DFT results

When Rb3SeS2 (space group P-62m) is calculated with r²SCAN+rVV10, the magnetic moment is 0.0 μB per atom.

We ran r²SCAN+rVV10 on LaSiI (space group R-3m) and found that its magnetic moment is 0.0 μB per atom.

When Y2O2(CN2) (space group P-3m1) is calculated with r²SCAN, the magnetic moment is 0.0 μB per atom.

We ran r²SCAN on Li2HgGa (space group F-43m) and found that its magnetic moment is 0.0 μB per atom.